optPBE-vdW predicts that B1 Ru1 (P6̄m2) has an E_f of -0.3 eV per atom.
r2SCAN meta-GGA gives Ge2 Hg5 Ni8 Zn1 (Amm2) an E_f of 0.1 eV per atom.
r2SCAN meta-GGA gives Co1 Si1 (P2₁/c) an E_f of -0.5 eV per atom. In experiments on Co1 Si1 (P213), the formation enthalpy is -95.9 kJ/mol (298 K).
DFT-LDA gives Rb1 S2 Sc1 (R3̄m) an E_f of -1.9 eV per atom.
HSE06 hybrid DFT gives Ag1 Ba2 (I4/mmm) (remark: doubtful: it includes the strain energy of another functional's geometry) an E_f of -0.2 eV per atom.
GGA-PBEsol gives Al3GaSb2As2 (Cmm2) an E_f of -0.2 eV per atom.
GGA-PBEsol predicts that Pt3 Sn4 (R3̄m) has an E_f of -0.5 eV per atom.
GGA-PBEsol gives Au1 Ni2 Pt3 (P4/mmm) an E_f of 0.0 eV per atom.
SevenNet-0 (machine-learned potential) predicts that Ga4 Rh1 (P4̄2₁c) (remark: doubtful: it relaxed to a cell whose proportions differ from the given one's by over 8%) has an E_f of -0.4 eV per atom.
r2SCAN meta-GGA predicts that Hg2Zn2S3Te (P3m1) has an E_f of -0.5 eV per atom.
mBEEF gives a sheet of S3 Ta1 Te1 W1 (Cm) (layer count 1) (remark: doubtful: it includes the strain energy of another functional's geometry) an E_f of -0.7 eV per atom.
TM gives Ca2 F12 In2 Li1 Na1 (P3) (remark: doubtful: it includes the strain energy of another functional's geometry) an E_f of -3.2 eV per atom.
GGA-PBEsol predicts that In1 Pd1 Sr1 (Pnma) has an E_f of -0.7 eV per atom.
BEEF-vdW predicts that Cu4 Mn1 S5 (I4̄) (remark: doubtful: it includes the strain energy of another functional's geometry) has an E_f of -0.3 eV per atom.
TM predicts that I5 K2 Mn1 (I4mm) (remark: doubtful: it includes the strain energy of another functional's geometry) has an E_f of -1.1 eV per atom.
vdW-DF-cx gives Ba2 Ca1 O12 Sr1 Ti4 (I4mm) (remark: doubtful: it includes the strain energy of another functional's geometry) an E_f of -3.5 eV per atom.
r2SCAN+D3(BJ) predicts that Hf3 S2 Se3 Te1 (Cm) has an E_f of -1.6 eV per atom.
rev-vdW-DF2 gives Ag1 Cl6 Cs2 Pb1 (Fm3̄m) (remark: doubtful: it includes the strain energy of another functional's geometry) an E_f of -1.5 eV per atom.
SevenNet-0 (machine-learned potential) gives Na2 P2 Th1 (P3̄m1) an E_f of -0.9 eV per atom.
GGA-PBEsol gives Al2Ga2Se3S2 (Cm) an E_f of -0.7 eV per atom.
HSE06 hybrid DFT gives La4 N4 Pd1 Pt1 (Cmmm) (remark: doubtful: it includes the strain energy of another functional's geometry) an E_f of -1.4 eV per atom.
r2SCAN meta-GGA predicts that Co3 Fe12 Ni1 (Pm3̄m) has an E_f of -0.1 eV per atom.
HSE06 hybrid DFT predicts that Sc4 Si1 Zn3 (R3̄m) (remark: doubtful: it includes the strain energy of another functional's geometry) has an E_f of -0.5 eV per atom.
GGA-PBEsol predicts that Cu8 Li5 Zn1 (C2/m) has an E_f of 0.0 eV per atom.